{"compound": "Au4Ta", "space_group": "I4/mmm", "method": "PET-OMAD-S (machine-learned potential)", "bulk modulus B0 [GPa]": 171}
{"compound": "FeSr4SbO8", "space_group": "Cmmm", "system": "neutral Sr vacancy (site 2 of 2), vs. pure elements, 28 atoms/cell", "method": "DFT (r2SCAN)", "remark": "not the ground state; doubtful", "ΔEf [eV]": 6.77}